Simulation summary

| crystal | symmetry | system | method | volume per atom [Å3/atom] |
|---|---|---|---|---|
| rhombohedral CSi<sub>5</sub> | R32 | (0001) plane strained biaxially by +0.5% | SevenNet-0 (machine-learned potential) | 16.5 |
| orthorhombic ruthenium carbide | Immm | - | optB88-vdW | 10.9 |
| orthorhombic magnesium orthotitanate | Imma | P = 8 GPa | MACE-MPA-0 (machine-learned potential) | 10.5 |
| trigonal Pt<sub>3</sub>TeS<sub>3</sub>Se<sub>2</sub> | P3m1 | - | rev-vdW-DF2 | 19.7 |